First-principles data

Sr$_{2}$Sc$_{2}$(B$_{2}$O$_{5}$)(BO$_{3}$)$_{2}$ [P$\bar{1}$] was studied in r2SCAN, where its net spin moment equals 0.00 Bohr magnetons per atom.
Within r2SCAN, AgGaTeS [I2$_{1}$2$_{1}$2$_{1}$] is found to have a formation energy from the elements of -0.45 eV per atom.